Calculations on In5Ga2Sb7 (space group I-4m2) with PET-OMAD-S (machine-learned potential) yield an average volume per atom of 32.8 Å^3/atom. Calculations on Ag1 Te2 Y1 (space group P2/m, #10) with rMS-RPBEl yield an average volume per atom of 31.7 Å^3/atom.